Task: estimate the HISS result for a single oxygen vacancy flanked by 2 N that substitute for 2 O, near the interface of amorphous HfO2 on amorphous InGa3Zn2O8 (in the amorphous HfO2, 0.2 Å away from interface 1) (remark: one site in one model; includes a wider rearrangement of the stack; the defect moves or rebonds away from this site; a nearby site is lower; a lower state of another sort isn't counted; the same calculation in HSE06 missed its lab check).
Answer: (+4/+3) charge transition level above the VBM of amorphous InGa3Zn2O8 1.59 eV

Q: What does TASK give for W_Ga with added H near the a-Al2O3/a-InGa3Zn2O8 interface (in the amorphous InGa3Zn2O8, 0.6 Å away from interface 1) (remark: one site in one model; a metastable level in HSE06; the glass itself may hold the carrier; the same calculation in HSE06 missed its lab check)?
A: The (+2/+1) charge transition level above the VBM of amorphous InGa3Zn2O8 is 2.69 eV.